{"compound": "the gas-phase dissociative ionization e⁻ + MgHEt → MgEt⁺ + H + 2 e⁻", "method": "r2SCAN-D4//ωB97X-D3(BJ)", "remark": "not checked against measurements", "thermodynamic threshold (T = 0 K) [eV]": 9.32}
{"compound": "gas-phase dissociative ionization e⁻ + P2 → P⁺ + P + 2 e⁻", "system": "parent molecule: diphosphorus", "method": "ωB97M-V//ωB97X-D3(BJ)", "remark": "not checked against measurements", "thermodynamic threshold (T = 0 K) [eV]": 15.35}
{"compound": "gas-phase dissociative electron attachment e⁻ + GeH2(NCMe) → GeH2⁻ + MeCN", "system": "NCMe: acetonitrile", "method": "ωB97M-V//ωB97X-D3(BJ)", "remark": "not checked against measurements", "thermodynamic threshold (T = 0 K) [eV]": -0.38}
{"compound": "gas-phase dissociative ionization e⁻ + SiCl2(NMe3) → SiCl2 + NMe3⁺ + 2 e⁻", "method": "r2SCAN-D4//ωB97X-D3(BJ)", "remark": "not checked against measurements", "thermodynamic threshold (T = 0 K) [eV]": 8.65}
{"compound": "gas-phase ion-pair formation e⁻ + ZrPhCl3 → ZrCl3⁻ + Ph⁺ + e⁻", "method": "r2SCAN-D4//ωB97X-D3(BJ)", "remark": "not checked against measurements; a ground state's spin is unsure", "thermodynamic threshold (T = 0 K) [eV]": 10.21}
{"compound": "gas-phase ion-pair process e⁻ + Ir(OAc)2 → Ir(OAc)⁺ + OAc⁻ + e⁻", "method": "PBE0-D3(BJ)//ωB97X-D3(BJ)", "remark": "not checked against measurements", "thermodynamic threshold (T = 0 K) [eV]": 9.52}
{"compound": "gas-phase dissociative electron attachment e⁻ + Hdmap → (CH3)2NCH2C(CH3)OH + H⁻", "system": "parent molecule: 1-dimethylamino-2-propanol", "method": "CCSD(T)//ωB97X-D3(BJ)", "remark": "not checked against measurements", "thermodynamic threshold (T = 0 K) [eV]": 3.20}
{"compound": "gas-phase electron-impact dissociative ionization MoCl3I + e⁻ → I⁺ + MoCl3 + 2e⁻", "method": "B2GP-PLYP-D3(BJ)//ωB97X-D3(BJ)", "remark": "not checked against measurements; includes a large, rough spin-orbit shift", "thermodynamic threshold (T = 0 K) [eV]": 12.63}
{"compound": "gas-phase dissociative electron attachment e⁻ + Ru(Me-amd)(CO) → Ru(CO)⁻ + Me-amd", "system": "Me-amd: N,N'-dimethylacetamidinato", "method": "r2SCAN-D4//ωB97X-D3(BJ)", "remark": "not checked against measurements", "thermodynamic threshold (T = 0 K) [eV]": 2.16}
{"compound": "gas-phase dissociative ionization e⁻ + SiCl2(OtBu) → SiCl2⁺ + OtBu + 2 e⁻", "method": "r2SCAN-D4//ωB97X-D3(BJ)", "remark": "not checked against measurements", "thermodynamic threshold (T = 0 K) [eV]": 12.55}
{"compound": "gas-phase DEA reaction AlH2Br + e⁻ → AlHBr⁻ + H", "method": "B2GP-PLYP-D3(BJ)//ωB97X-D3(BJ)", "remark": "not checked against measurements", "thermodynamic threshold (T = 0 K) [eV]": 1.84}
{"compound": "gas-phase DEA reaction CoOI + e⁻ → CoO⁻ + I", "method": "B2GP-PLYP-D3(BJ)//ωB97X-D3(BJ)", "remark": "not checked against measurements; a ground state's spin is unsure", "thermodynamic threshold (T = 0 K) [eV]": 1.57}
{"compound": "gas-phase electron-impact dissociative ionization e + FeF(CO)2 → Fe(CO)2⁺ + F + 2e", "method": "CCSD(T)//ωB97X-D3(BJ)", "remark": "not checked against measurements; a ground state's spin is unsure; spin-contaminated", "thermodynamic threshold (T = 0 K) [eV]": 11.54}
{"compound": "the gas-phase dissociative electron attachment e⁻ + C2H5Br → C2H5 + Br⁻", "system": "parent molecule: bromoethane", "method": "B2GP-PLYP-D3(BJ)//ωB97X-D3(BJ)", "remark": "not checked against measurements", "thermodynamic threshold (T = 0 K) [eV]": -0.36}
{"compound": "gas-phase dissociative ionization e⁻ + SnMe3(OH) → SnMe2(OH)⁺ + CH3 + 2 e⁻", "method": "r2SCAN-D4//ωB97X-D3(BJ)", "remark": "not checked against measurements", "thermodynamic threshold (T = 0 K) [eV]": 9.31}
{"compound": "the gas-phase dissociative electron attachment e⁻ + CF3SF5 → SF5CF2⁻ (as loosely held pieces) + F", "system": "parent molecule: trifluoromethylsulfur pentafluoride", "method": "ωB97M-V//ωB97X-D3(BJ)", "remark": "not checked against measurements", "thermodynamic threshold (T = 0 K) [eV]": 2.11}
{"compound": "gas-phase dissociative electron attachment e⁻ + Al(OEt) → Al⁻ + OEt", "method": "r2SCAN-D4//ωB97X-D3(BJ)", "remark": "not checked against measurements; a structure keeps a stray imaginary mode", "thermodynamic threshold (T = 0 K) [eV]": 4.19}
{"compound": "the gas-phase dissociative ionization e⁻ + Me2SO2 → CH3SO2⁺ + CH3 + 2 e⁻", "system": "parent molecule: dimethyl sulfone", "method": "B2GP-PLYP-D3(BJ)//ωB97X-D3(BJ)", "remark": "not checked against measurements", "thermodynamic threshold (T = 0 K) [eV]": 11.64}
{"compound": "gas-phase dissociative electron attachment e⁻ + SnMe(CF3) → SnMe + CF3⁻", "method": "CCSD(T)//ωB97X-D3(BJ)", "remark": "not checked against measurements", "thermodynamic threshold (T = 0 K) [eV]": 0.74}
{"compound": "neutral loss of SH on electron ionization of gaseous As(SH)2 (products: As(SH)⁺ + SH + 2 e⁻)", "method": "r2SCAN-D4//ωB97X-D3(BJ)", "remark": "not checked against measurements", "thermodynamic threshold (T = 0 K) [eV]": 10.80}
{"compound": "gas-phase ion-pair formation e⁻ + Ti(NH2)(NMe2) → Ti(NH2)⁺ + NMe2⁻ + e⁻", "method": "ωB97M-V//ωB97X-D3(BJ)", "remark": "not checked against measurements; unsure, as CCSD(T) disagrees; a structure keeps a stray imaginary mode", "thermodynamic threshold (T = 0 K) [eV]": 9.16}
{"compound": "the gas-phase dissociative ionization e⁻ + YFCl2 → YCl2 + F⁺ + 2 e⁻", "method": "PBE0-D3(BJ)//ωB97X-D3(BJ)", "remark": "not checked against measurements", "thermodynamic threshold (T = 0 K) [eV]": 24.06}
{"compound": "gas-phase dissociative electron attachment e⁻ + TiMeCl3 → TiMeCl2⁻ + Cl", "method": "ωB97M-V//ωB97X-D3(BJ)", "remark": "not checked against measurements; unsure, as CCSD(T) disagrees", "thermodynamic threshold (T = 0 K) [eV]": 2.41}
{"compound": "gas-phase dissociative ionization e⁻ + MoOCl(OMe) → MoO(OMe)⁺ + Cl + 2 e⁻", "method": "PBE0-D3(BJ)//ωB97X-D3(BJ)", "remark": "not checked against measurements", "thermodynamic threshold (T = 0 K) [eV]": 12.00}